[vdW-DF-cx] tetragonal Sn2HgBi2 (space group P4/mbm): minimum optical phonon frequency ω_min at the Γ point (imaginary modes negative) = -33.70 1/cm
[PET-OMat-S (machine-learned potential)] rhombohedral CoCu5Sn6 (space group R-3): minimum optical phonon frequency ω_min at the Γ point (imaginary modes negative) = 69.98 1/cm
[PET-MAD-S 1.6 (machine-learned potential)] Ba2MgBi2 (space group Ibam): minimum optical phonon frequency ω_min at the Γ point (imaginary modes negative) = 44.34 1/cm
[MACE-MPA-0 (machine-learned potential)] monoclinic Ag2Cu7 (space group C2/m): minimum optical phonon frequency ω_min at the Γ point (imaginary modes negative) = 68.03 1/cm
[PBEsol] monoclinic In3Al2PSb4 (space group Cm): minimum optical phonon frequency ω_min at the Γ point (imaginary modes negative) = 34.84 1/cm
[PBEsol] orthorhombic NiSbO2 (space group C2221): minimum optical phonon frequency ω_min at the Γ point (imaginary modes negative) = 71.50 1/cm
[PET-OMat-S (machine-learned potential)] orthorhombic TiPdAu2 (space group Pmmn): minimum optical phonon frequency ω_min at the Γ point (imaginary modes negative) = 59.74 1/cm
[PBEsol] rhombohedral TaMo7 (space group R-3m): minimum optical phonon frequency ω_min at the Γ point (imaginary modes negative) = 144.1 1/cm